DFT results

As4SeO [#7], at 2 gigapascals by r²SCAN+D3(BJ) -> mean density of states in a window of roughly ±0.4 eV centred on EF 0.298 states/eV per atom
ZrTiWSi6 [#3], -0.75% (001) biaxial strain by DFT (r2SCAN) -> mean density of states in a window of roughly ±0.2 eV centred on EF 0.232 states/eV per atom, strain energy per atom 2.192 meV/atom, avg. in-plane stress (+ = tension) -3.242 GPa
Ge2Sb2Se2Te3 [#8], -1.5% (100) biaxial strain by DFT-PBEsol -> lattice constant a 12.94 Å, unit-cell edge length b 5.750 Å, length of lattice vector c 9.132 Å, D_calc 6.298 g cm⁻³, average nearest-neighbor distance 2.729 Å, shortest bond length from Se to its first coordination sphere 2.533 Å
ordered Ga0.5Al0.5P0.75As0.25 [#38], uniaxially strained by -1.2% along [010] by DFT-PBE -> strain energy per atom 1.254 meV/atom, longitudinal stress in uniaxial tension (+) or compression (−) -1.507 GPa